Task: estimate the DFT-PBEsol result for Rh3Cu4 [I4/mmm].
Answer: average DOS within approximately ±0.4 eV of the Fermi level 0.986 states/eV per atom

Q: What does DFT-PBEsol give for Cu3AuIn5Sn3 [Cm]?
A: The average DOS within approximately ±0.4 eV of the Fermi level is 0.339 states/eV per atom and the mixing enthalpy with respect to I-42m Au4In5Sn3 and I-42m Cu4In5Sn3 is 4.632 meV atom⁻¹.

Q: What does DFT-r2SCAN give for ScPd2Ni [P4/mmm]?
A: The average DOS within approximately ±0.4 eV of the Fermi level is 0.672 states/eV per atom, the spin polarization near the Fermi level is -43.37 % and the maximum site-projected spin moment is 0.411 μB.

Task: estimate the DFT-r2SCAN result for a Ga_Zn center in hexagonal Pt1 Sr1 Zn1 [P63/mmc] (1 in 8) (remark: doubtful).
Answer: average DOS within approximately ±0.4 eV of the Fermi level 0.355 states/eV per atom

Q: What does r2SCAN+SOC give for a Ga_Sb center in tetragonal Pd6 Sb1 Sc1 [P4/mmm] (1 in 4)?
A: The average DOS within approximately ±0.4 eV of the Fermi level is 0.415 states/eV per atom.

Task: estimate the optB88-vdW result for a neutral Se vacancy (site 5 of 5) in Hf2Zr2Se5Te3 [P3m1] (36-atom cell).
Answer: average DOS within approximately ±0.4 eV of the Fermi level 0.368 states/eV per atom

Q: What does DFT-PBEsol give for a P_C center (next to 4 Si) in trigonal C3 Si2 W1 [P3m1] (1 in 12)?
A: The average DOS within approximately ±0.4 eV of the Fermi level is 0.321 states/eV per atom.

Q: What does DFT-r2SCAN give for a neutral V_Ba center (site 2 of 2) in trigonal Ba3 Ca1 O9 Sn2 [P-3m1] (30-atom cell)?
A: The average DOS within approximately ±0.4 eV of the Fermi level is 0.972 states/eV per atom.

Task: estimate the DFT-r2SCAN result for Mn substituting for Pt in PtZn3 [Pm-3m] (1 in 8).
Answer: average DOS within approximately ±0.4 eV of the Fermi level 0.273 states/eV per atom, spin polarization near the Fermi level -1.51 %, net magnetic moment of the simulation cell (spin only) 3.51 μB and maximum site-projected spin moment 3.755 μB

Task: estimate the DFT-r2SCAN result for a neutral V_Si center (5-fold site) in tetragonal Ru1 Si3 Th1 [I4mm] (25-atom cell).
Answer: average DOS within approximately ±0.4 eV of the Fermi level 0.333 states/eV per atom

Q: What does HSEsol give for a neutral V_Zn center in triclinic Au1 La8 Zn2 [P-1] (33-atom cell)?
A: The average DOS within approximately ±0.4 eV of the Fermi level is 0.950 states/eV per atom.

Task: estimate the BEEF-vdW result for As substituting for Ga in B2 CoGa [Pm-3m] (1 in 16).
Answer: average DOS within approximately ±0.4 eV of the Fermi level 0.557 states/eV per atom, spin polarization near the Fermi level 23.24 %, net magnetic moment of the simulation cell (spin only) 4.994 μB and maximum site-projected spin moment 0.365 μB